{"compound": "ferroelectric orthorhombic zirconia(100) with a lithium chloride (100) overlayer", "method": "r2SCAN+rVV10 with HSE06 band edges", "VBO (film relative to the substrate) [eV]": -0.0208, "CBO (film relative to the substrate) [eV]": 2.37}
{"compound": "P-3m1 SnS2(0001) on P-3m1 Tm2O2S(0001)", "method": "r2SCAN+rVV10 with HSE06 band edges", "remark": "4f levels left out", "VBO (film relative to the substrate) [eV]": -1.68, "CBO (film relative to the substrate) [eV]": -3.52}
{"compound": "arsenic telluride (100) with a sodium bromide (100) overlayer", "method": "r2SCAN+rVV10 with HSE06 band edges", "VBO (film relative to the substrate) [eV]": -2.12, "CBO (film relative to the substrate) [eV]": 2.55}
{"compound": "zinc diphosphide (001) with a calcium molybdate (001) overlayer", "method": "r2SCAN+rVV10 with HSE06 band edges", "VBO (film relative to the substrate) [eV]": -3.68, "CBO (film relative to the substrate) [eV]": -0.982}